vdW-DF-cx run on Ga2Mg5Ba [No. 71], neutral Mg-site vacancy (9-fold site), cell size N_atoms = 32 finished: D(E) averaged from about 0.4 eV below to about 0.4 eV above E_F = 0.438 states/eV per atom
DFT (PBEsol) run on Ba8AuN2 [C2/m] finished: D(E) averaged from about 0.4 eV below to about 0.4 eV above E_F = 0.936 states/eV per atom, polycrystalline shear modulus in the Voigt-Reuss-Hill approximation = 2.84 GPa, Young's modulus (Voigt–Reuss–Hill average) = 7.65 GPa, Poisson's ratio (Voigt–Reuss–Hill average) = 0.345
mBEEF run on Ru5Cr8 [No. 166] finished: D(E) averaged from about 0.4 eV below to about 0.4 eV above E_F = 0.982 states/eV per atom
optB88-vdW run on GaRhMg2 [No. 194] finished: D(E) averaged from about 0.4 eV below to about 0.4 eV above E_F = 0.499 states/eV per atom